Computed values

Formula; System; Theory; Shortest Si-Sc distance [Å]; Shortest Si-Al distance [Å]; Bader charge of the Si solute [e]; Expansion normal to the boundary, relative to the clean one [Å]
Si substituting for Al at the Σ3 (112)[1-10] symmetric tilt grain boundary in L12 Al3Sc; solute coverage 1.22 atoms/nm²; r²SCAN; 2.68; 2.70; -2.04; -0.03